First-principles data

Within DFT-r2SCAN, a neutral calcium vacancy in CaLaRh4In2 in P-6m2, No. 187 (simulation box of 32 atoms) is found to have an average outward displacement of the defect's nearest neighbors of -0.097 angstrom and a largest displacement of a host atom of 0.381 angstrom.
An arsenic-for-tellurium substitution (site 2 of 2) in zirconium ditelluride (ZrTe2) in P6_3mc, No. 186 (1/16 substitution) was studied in DFT-r2SCAN (remark: doubtful: it includes the strain energy of another functional's geometry), where its substitution energy E_sub equals 0.91 eV.
Within vdW-DF2, a (001)-oriented film of MgCu4P2 (slab thickness of about 9 Å, surface indexed in the ordered cell) is found to have a work function Φ of 5.11 eV.
Rh3Sn7 in Im-3m was studied in DFT-r2SCAN, where its density of states N(E) averaged over approximately E_F ± 0.4 eV equals 0.356 states/eV per atom.
Within DFT-HSE06, the YAu2Al2(100) surface in I4/mmm, No. 139 (10.2 Å thick) is found to have a theoretical VBM–CBM gap of 0.00 eV.
Within DFT-PBEsol, Au4CuInSn6 in P1, No. 1 is found to have a density of states N(E) averaged over approximately E_F ± 0.4 eV of 0.388 states/eV per atom.
Within DFT-r2SCAN, a gold-for-silver substitution (next to 8 Ag, 2 In and 2 Sb) in Ag6InSb in P4/mmm, No. 123 (1/24 substitution) is found to have a lattice constant a of 4.182 angstrom, a lattice constant c of 8.629 angstrom, a mean dopant-site bond length (CN = 12) of 2.992 angstrom and a per-atom volume change ΔV/V_0 of -0.008 %.
Within DFT-HSE06, a neutral W vacancy (next to 4 Mo and 4 W) in W2Mo in Cmmm (24-atom cell) is found to have a density of states N(E) averaged over approximately E_F ± 0.4 eV of 0.448 states/eV per atom.